compound  case  method  Si–O_phenolic distance [Å]  Si–oxo bond length [Å]  Si–OH bond length [Å]
[SiO₂(C₉H₆NO)(OH)]²⁻ dianion in the aqueous phase  tetrahedral, singlet, ligand bound by 1 phenolic O; ligand, in any protonation state: 8-hydroxyquinolinate  B3LYP-D4/C-PCM with no outer waters  1.747  1.591  1.701